Q: What does transition-state theory on r2SCAN+rVV10 give for the reaction B-O-H* + TiCl4 → B-O-TiCl3* + HCl (next cycle's ligand exchange; following O-H* + BCl3 → O-BCl2* + HCl and then O-BCl2* + H2O → O-BCl(OH)* + HCl and then O-BCl(OH)* + H2O → O-B(OH)2* + HCl; the grafted B is bonded to one O of the surface) on α-cristobalite SiO2(101) with 4.9 single silanols per nm² (1.63 nm² cell) (remark: this method missed its lab check on barriers)?
A: The log10 of the rate constant of crossing the barrier in s⁻¹ (from the adsorbed state, 300 °C) is 6.9 and the log10 of the rate constant of crossing the barrier in s⁻¹ (from the adsorbed state, 400 °C) is 7.8.

Task: estimate the transition-state theory on rev-vdW-DF2//r2SCAN+rVV10 result for the reaction SiH2Cl* → SiH2* + Cl* (decomposition of an adsorbed fragment; the group's Cl moves to a surface Si atom that is three or more bonds from its site, and its Si atom bonds to a surface Si atom that is two bonds from its site) at the two atoms of one dimer (Si-SiH2Cl and Si-Cl) on otherwise clean Si(001)-2×1, strained by +1.5% in its plane (2.44 nm² cell) (remark: r2SCAN+rVV10 missed its lab check on barriers; a state with two lone dangling bonds may have a lower, spin-polarized form; the reference surface relaxed to a lower form).
Answer: log10 of the rate constant of crossing the barrier in s⁻¹ (400 °C) 7.7, log10 of the rate constant of crossing the barrier in s⁻¹ (600 °C) 8.7, log10 of the rate constant of crossing the barrier in s⁻¹ (800 °C) 9.3 and log10 of the rate constant of crossing the barrier in s⁻¹ (1000 °C) 9.7

Task: estimate the transition-state theory on rev-vdW-DF2//r2SCAN+rVV10 result for the etch step (*N)2SiF2 + HCl(g) → (*N)SiClF2 + *NH (HCl breaking the Si-N back bond; once the site has reacted with 1 HF) on amorphous Si3N4 surface terminated with 4.3 NH2 and 4.3 NH per nm² (at the Si that starts bonded to F at 1.59, F at 1.61, N at 1.73 and N at 1.75 Å, whose 1.73 Å bond breaks, 1.16 nm² cell) (remark: r2SCAN+rVV10 missed its lab check on barriers; a higher saddle may lie on the way; a proton is already shared or passed in the adsorbed state; its edge-sharing tetrahedra may be unusually reactive; one patch of a glass that a learned potential made; one site of one small amorphous model; the surface is metastable, as it has a lower form).
Answer: log10 of the rate constant of crossing the barrier in s⁻¹ (from the adsorbed state, 25 °C) -16.6, log10 of the rate constant of crossing the barrier in s⁻¹ (from the adsorbed state, 250 °C) -4.3 and log10 of the rate constant of crossing the barrier in s⁻¹ (from the adsorbed state, 600 °C) 2.3

Q: What does transition-state theory on r2SCAN+rVV10 give for the reaction Si2H5* + H* → SiH2* + SiH4(g) (elimination from an adsorbed fragment; the group's SiH3 leaves with the other site's H, and its Si atom bonds to that site) at neighbouring atoms of two dimers in one row (Ge-Si2H5 and Ge-H) on otherwise H-passivated Ge(001)-2×1 surface (2.56 nm² cell) (remark: not checked against measurements; a lower path may exist)?
A: The log10 of the rate constant of crossing the barrier in s⁻¹ (300 °C) is -7.9, the log10 of the rate constant of crossing the barrier in s⁻¹ (400 °C) is -4.6 and the log10 of the rate constant of crossing the barrier in s⁻¹ (500 °C) is -2.2.